First-principles data

Task: estimate the HSE06+D3 result for a sheet of LaFI2 (two layers, turned 180°, I over La).
Answer: conduction band minimum below the vacuum level 3.35 eV

Task: estimate the r2SCAN+D3(BJ) result for a nanosheet of Sc2Se3 (two layers, parallel, Se over a deeper Se).
Answer: conduction band minimum below the vacuum level 4.93 eV

Q: What does vdW-DF-C09 give for a nanosheet of LuOBr?
A: The conduction band minimum below the vacuum level is 3.44 eV.

Q: What does HSE12 give for a nanosheet of Po2Bi2S (two layers, turned 180°, Po over Po)?
A: The conduction band minimum below the vacuum level is 4.20 eV.

Task: estimate the r2SCAN+D3(BJ) result for a sheet of GeP (two layers, parallel, P over a deeper P).
Answer: conduction band minimum below the vacuum level 4.47 eV

Q: What does DFT-LDA give for a nanosheet of HgSnSe2 (remark: doubtful)?
A: The conduction band minimum below the vacuum level is 4.41 eV.

Q: What does HSE03 give for a nanosheet of NbS2H?
A: The conduction band minimum below the vacuum level is 4.03 eV.

Q: What does rev-vdW-DF2 give for a sheet of Sb2S2Te (two layers, parallel, S over Sb)?
A: The conduction band minimum below the vacuum level is 5.10 eV.

Task: estimate the rVV10 result for a nanosheet of Ga2Mg2S5 (two layers, turned 180°, S over S).
Answer: conduction band minimum below the vacuum level 4.61 eV

Q: What does optB88-vdW give for a nanosheet of Sb2SSe2?
A: The conduction band minimum below the vacuum level is 5.08 eV.

Q: What does rVV10 give for a nanosheet of SiP (two layers, turned 180°, P over Si)?
A: The conduction band minimum below the vacuum level is 4.58 eV.

Q: What does rev-vdW-DF2 give for a sheet of Pb2Bi2S5 (two layers, parallel, S over Bi)?
A: The conduction band minimum below the vacuum level is 5.45 eV.